Computed values

1. Pb2LiO2Cl (space group Cm, monoclinic): r2SCAN+rVV10 density 6.50 g/cm³, signed distance to the hull of all other phases (positive above) 29 meV atom⁻¹, E_coh 4.00 eV atom⁻¹
2. OsCs2Cl4F2 (space group I4/mmm, tetragonal): r2SCAN+rVV10 largest atom-resolved magnetic moment 0.96 Bohr magnetons, magnetization 0.00 T, energy change from FM to the most stable non-FM ordering -1 meV per magnetic atom